Within r2SCAN+rVV10//rev-vdW-DF2, CH₃CH(CH₂)CH₃ ligand loss from Al(CH₃CH(CH₂)CH₃)Cl* to give AlCl* and CH₃CH(CH₂)CH₃* on the Al-terminated γ-TiAl(110) surface (remark: the same calculation in rev-vdW-DF2 missed its lab check; the slab's lower magnetic state isn't used; the top lies below the separated reactants or products) is found to have an activation barrier from the adsorbed reactant of 0.41 eV.
*CH₃CH → *CH₃C + *H on Mo₅Si₃(110) (Si-terminated) was studied in rev-vdW-DF2 (remark: this method missed its lab check), where its activation barrier from the adsorbed reactant equals 0.56 eV.
Within optB88-vdW//rev-vdW-DF2, the elementary step HCHO* + * → CH₂* + O* on Mo(110) (remark: the same calculation in rev-vdW-DF2 missed its lab check) is found to have an activation barrier from the adsorbed reactant of 0.39 eV and an energy of the transition state relative to the gas-phase reactant of -1.94 eV.
Within rev-vdW-DF2, the reaction Ru(acac)(CO)* → Ru(acac)* + CO* on Ru(10-11) (acac: acetylacetonate) (remark: this method missed its lab check) is found to have an activation barrier from the adsorbed reactant of 0.50 eV.
Within optB88-vdW//rev-vdW-DF2, the reaction SiClCH2CHCH2* → SiCH2CHCH2* + Cl* on Ni/Si-terminated NiSi(111) (remark: the same calculation in rev-vdW-DF2 missed its lab check; the surface itself rearranges) is found to have an activation barrier from the adsorbed reactant of 0.29 eV.
Within rev-vdW-DF2, the reaction (Cp)* → cyclo[CCHCHCHCH]* + H* on Rh(211) (remark: this method missed its lab check) is found to have an activation barrier from the adsorbed reactant of 0.76 eV.
the reaction NH2* → NH* + H* on Si/Ti-terminated C54-TiSi2(131) (axes a < b < c) was studied in rev-vdW-DF2 (remark: this method missed its lab check), where its activation barrier from the adsorbed reactant equals 1.07 eV.
Within RPBE//rev-vdW-DF2, the reaction cyclo[CH2CH2CH2CH2CH]* → cyclo[CH2CH2CH2CHCH]* + H* on Si-terminated HfSi(210) (axes b < c < a) is found to have an activation barrier from the adsorbed reactant of 0.44 eV.
Within rev-vdW-DF2, the reaction SiBr2Cl* → SiBr2* + Cl* on Si-terminated NbSi2(10-12) (remark: this method missed its lab check) is found to have an activation barrier from the adsorbed reactant of 0.19 eV.
*CHOH → *COH + *H on the Al/Ir-terminated IrAl(110) facet was studied in r2SCAN+rVV10//rev-vdW-DF2 (remark: the same calculation in rev-vdW-DF2 missed its lab check), where its activation barrier from the adsorbed reactant equals 0.94 eV.
Within optB88-vdW//rev-vdW-DF2, Mo(NH₃)F₅* dissociation to MoF₅* + NH₃* on β-Mo₂N(001) (Mo/N termination) (remark: the same calculation in rev-vdW-DF2 missed its lab check) is found to have an activation barrier from the adsorbed reactant of 0.02 eV.
Within r2SCAN+rVV10//rev-vdW-DF2, the reaction Cu(cyclo[CCH2CH2CHCHCH2CH2CH])(hfac)* → Cu(hfac)* + cyclo[CCH2CH2CHCHCH2CH2CH]* on Al-terminated θ-CuAl2(001) (hfac: hexafluoroacetylacetonate) (remark: the same calculation in rev-vdW-DF2 missed its lab check; the surface itself rearranges; the saddle has no imaginary mode on a rigid slab) is found to have an activation barrier from the adsorbed reactant of 1.23 eV.
the fragmentation of adsorbed Al(CH₃)Cl into AlCl and CH₃ adspecies on Al-terminated RuAl(100) was studied in rev-vdW-DF2 (remark: this method missed its lab check), where its activation barrier from the adsorbed reactant equals 0.65 eV.
Within optB88-vdW//rev-vdW-DF2, the reaction (EtCp)* → cyclo[C(CHCH3)CHCHCHCH]* + H* on Ir(211) (remark: the same calculation in rev-vdW-DF2 missed its lab check; the barrier may be too low, as DFT didn't follow the whole path) is found to have an activation barrier from the adsorbed reactant of 0.37 eV.
*MoOI₄ → *MoI₄ + *O on Mo₃Si(110) (Si-terminated) was studied in RPBE//rev-vdW-DF2, where its activation barrier from the adsorbed reactant equals 0.52 eV and its energy of the transition state relative to the gas-phase reactant equals -1.68 eV.
the reaction CoH(PF3)3* → CoH(PF3)2* + PF3* on Si-terminated CoSi2(111) was studied in RPBE//rev-vdW-DF2, where its activation barrier from the adsorbed reactant equals 0.76 eV.
Within RPBE//rev-vdW-DF2, the reaction Ti(CH3CH(CH3)OH)(CH3CH(CH3)O)2(NH)* → Ti(CH3CH(CH3)O)2(NH)* + CH3CH(CH3)OH* on N/Ti-terminated TiN(100) is found to have an activation barrier from the adsorbed reactant of 0.39 eV.
Within rev-vdW-DF2, ring opening of adsorbed cyclo[C(CH₂CH₃)(O)CHCHCHCH] to CH₃CH₂C(O)CHCHCHCH* on Ni(111) (remark: this method missed its lab check) is found to have an activation barrier from the adsorbed reactant of 0.53 eV.
*AlClF₂ → *AlClF + *F on the Al/Ni-terminated NiAl(110) facet was studied in optB88-vdW//rev-vdW-DF2 (remark: the same calculation in rev-vdW-DF2 missed its lab check), where its activation barrier from the adsorbed reactant equals 0.78 eV and its energy of the transition state relative to the gas-phase reactant equals -1.18 eV.
the reaction AlCpI* → AlI* + (Cp)* on Al/Co-terminated CoAl(110) was studied in rev-vdW-DF2 (remark: this method missed its lab check; the program warned about an electronic state), where its activation barrier from the adsorbed reactant equals 0.56 eV.
Cl atom transfer from adsorbed SiClI to the Si-terminated (112) surface of tetragonal MoSi₂, leaving SiI* was studied in optB88-vdW//rev-vdW-DF2 (remark: the same calculation in rev-vdW-DF2 missed its lab check), where its activation barrier from the adsorbed reactant equals 0.31 eV.
the dissociation step *CCCC → *CCC + *C on the Si-terminated (111) facet of NiSi₂ was studied in rev-vdW-DF2 (remark: this method missed its lab check; the surface itself rearranges; a much lower path may exist), where its activation barrier from the adsorbed reactant equals 2.26 eV.
Within r2SCAN+rVV10//rev-vdW-DF2, SiClI₃_ad → SiI₃_ad + Cl_ad on PtSi (011) (Si-terminated, axes b < a < c) (remark: the same calculation in rev-vdW-DF2 missed its lab check; a pose with a barely broken bond is lower; the path may rise further; it probably has a faster way to split; only an estimate, as no saddle converged) is found to have an activation barrier from the adsorbed reactant of 0.04 eV.
the surface reaction CH₃NH₂* → CH₃NH* + H* on the Ni-terminated δ-Ni₂Si(100) surface (axes b < a < c) was studied in RPBE//rev-vdW-DF2, where its activation barrier from the adsorbed reactant equals 1.63 eV and its energy of the transition state relative to the gas-phase reactant equals 0.76 eV.